Calculated properties

## wurtzite AlN (space group P63mc), Ge on Al's site next to Hf on Al's site, charge +1, spin 1/2, about C1 symmetry, nucleus: N with 3 Al at 1.89 to 1.92 Å and 1 Ge at 1.91 Å, 1.91 Å from the atom with the most spin
HSE06 results
remark: this charge is never the stable one
smallest-magnitude principal value of the ¹⁴N hyperfine tensor: 41.0 MHz
¹⁴N principal hyperfine coupling constant (middle by magnitude): 41.1 MHz
¹⁴N hyperfine A-tensor eigenvalue with the largest absolute value: 54.8 MHz
core polarisation term of the ¹⁴N isotropic HFCC: -3.79 MHz